B₃N₂As in I-4m2, uniaxial [110] strain of +0.75% by GFN1-xTB (tight binding) => calculated E_g 3.2 eV
InGa2P2As in I-4m2, at 1 GPa by GW (G0W0 from r2SCAN) => calculated E_g 1.8 eV
Zn₃MoN₄ in Pmn2₁, -1% (001) biaxial strain by r2SCAN0 => calculated E_g 4.2 eV
SrSb in Immm by LAK => calculated E_g 0.0 eV
GaBP2 in P-4m2, -0.8% uniaxial strain along [100] by HSEsol => calculated E_g 1.0 eV
LiGaSTe in I2₁2₁2₁ by r2SCAN-L => calculated E_g 2.4 eV
Cd₅SSe₃Te in R3m, P = 4 GPa by GW (G0W0 from r2SCAN) => calculated E_g 1.0 eV
hexagonal perovskite BaNiO₃, -0.75% (10-10) biaxial strain by DFT-HSE06 => calculated E_g 3.2 eV
Sc₆InN₇ in R-3 by r2SCANh => calculated E_g 1.7 eV
AlGa₃GeO₈ in Cm by rVV10 => calculated E_g 2.6 eV
TiNbCu in P4/nmm by optPBE-vdW => calculated E_g 0.0 eV
Ca2PdNiZn in Imm2, at 10 GPa by HSE12 => calculated E_g 0.0 eV